Task: estimate the LAK ΔSCF on r²SCAN geometries result for a Ga atom (neighbours O at 1.76, 1.82 and 1.94 Å; H at 1.72 Å; nearest metal Zn at 3.03 Å; 1.72 Å from the defect) at an O vacancy holding one H (charge +1; as H on metal; the missing O was bonded to 1 In and 2 Ga; nearest metals Ga at 1.8 Å, Ga at 1.8 Å, In at 2.2 Å, Zn at 3.4 Å and In at 3.4 Å) in low-density amorphous InGaZnO$_4$ (5.53 g/cm³) (remark: not checked against measurements; a learned potential made the glass; without the cell's charged background, about 0.2 eV higher per unit of positive charge).
Answer: Ga 2p core-level shift (CLS) from the mean Ga binding energy in the pristine film 0.72 eV